DFT results

According to vdW-DF2, VSi$_{3}$C$_{4}$ in No. 156 has a total magnetic moment per atom of 0.09 μB per atom.
According to DFT-PBEsol, ScB$_{2}$AlN$_{4}$ in No. 111 has a mass density of 3.517 g cm⁻³, a ⟨d$_{NN}$⟩ of 1.732 Å, an a-axis length of 4.031 Å, a unit-cell parameter c of 4.347 Å and an avg. NN distance at the B site (4 neighbors) of 1.661 Å.
According to DFT-PBE, Ru$_{2}$Ag$_{2}$AlAs in No. 99 (remark: doubtful: it includes the strain energy of another functional's geometry) has a heat of formation of 0.06 eV/atom.
At the PET-OMAD-S (machine-learned potential) level, MgZn$_{3}$S$_{4}$ in No. 156 shows a heat of formation of -0.96 eV/atom.
According to DFT-PBEsol, Li2SrSnS4 in I-42m has an a-axis length of 6.649 Å, a unit-cell parameter c of 7.829 Å, a mass density of 3.343 g cm⁻³, a ⟨d$_{NN}$⟩ of 2.495 Å, a minimum distance from Li to its nearest neighbors of 2.452 Å and a first-shell Li bond distance (max.) of 2.452 Å. Experiment gives it a = 6.659, c = 7.918 Å (tetragonal) and a density of 3.296 g/cm³ (tetragonal, calculated from X-ray cell).
According to PBE0, tetragonal PbTiO3 in P4mm (-2% biaxial strain in the (110) plane) has a calculated energy band gap of 3.84 eV.
According to vdW-DF-C09, WSnS$_{3}$Se in No. 156 ((0001) biaxial strain, ε$_{∥}$ = +2%, ε$_{⊥}$ = 0) has a calculated energy band gap of 0.00 eV.
According to DFT-PBEsol, HfSi$_{4}$CGe$_{4}$ in No. 160 has a V/N of 19.6 Å^3/atom.
At the DFT-PBE level, K$_{2}$TiAs$_{2}$ in No. 72 shows a Hill-averaged shear modulus G$_{H}$ of 8.95 GPa, an E$_{Hill}$ of 23.59 GPa, a Hill-averaged Poisson ratio of 0.318, a longitudinal acoustic velocity (polycrystalline average) of 3.431 km/s and a transverse elastic wave velocity in the polycrystal of 1.772 km/s.
According to DFT (LDA), an atomically thin sheet of molybdenum(IV) telluride (uniaxial Δa/a$_{0}$ = +6%, with a the shortest lattice vector) has a work function φ of 4.99 eV.
According to DFT-PBE, TiTa3Co8 in P3m1 (+1.5% uniaxial strain along [0001], other dimensions held) has a calculated energy band gap of 0.00 eV.
According to rSCAN, LiPdAl$_{2}$ in No. 225 has a DOS near E$_{F}$ (about ±0.2 eV) of 0.213 states/eV per atom and a mean magnitude of the group velocity on the Fermi surface of 11.20 10⁵ m/s.